α-quartz silica, Ga_{Si}–N_{O} center, net charge 0, spin quantum number 1, approx. C1 local symmetry by PBEsol on HSE06 geometries (remark: such values missed their lab check; not corrected for spin contamination; values under 150 MHz may be the supercell's) -> spin-spin contribution to the zero-field splitting D 42241 MHz, unsigned ZFS E value (electron spin dipolar term only) 75 MHz
4H-silicon carbide, C_{Si}–Vac_{Si} center, S = 1 defect in 4H, Q = -2, occupying Si_h and Si_k, ~C1 symmetry by PBEsol on HSE06 geometries (remark: such values missed their lab check; not corrected for spin contamination) -> spin-spin contribution to the zero-field splitting D 1983 MHz, unsigned ZFS E value (electron spin dipolar term only) 506 MHz
carbon (C) (Fd-3m, no. 227), B_{C}–Vac_{C} center, -1 charge state, spin-1, near-C_3v symmetry by r2SCAN on HSE06 geometries (remark: such values missed their lab check; not corrected for spin contamination) -> spin-spin contribution to the zero-field splitting D 4473 MHz, unsigned ZFS E value (electron spin dipolar term only) 0.00 MHz
diamond cubic silicon, Ge_{Si}–Vac_{Si} center, S = 3/2 center, net charge -1, symmetry ~C3v by r2SCAN on HSE06 geometries (remark: such values missed their lab check; the ground state is unsure; not corrected for spin contamination; values under 150 MHz may be the supercell's) -> spin-spin contribution to the zero-field splitting D 118 MHz, unsigned ZFS E value (electron spin dipolar term only) 0.00 MHz
boron nitride (BN) (F-43m, no. 216), Vac_{B}–Vac_{N} center, +2 charge state, spin-1, near-C_3v symmetry by DD-PBE0 on HSE06 geometries (remark: such values missed their lab check; not corrected for spin contamination) -> spin-spin contribution to the zero-field splitting D 3989 MHz, unsigned ZFS E value (electron spin dipolar term only) 0.00 MHz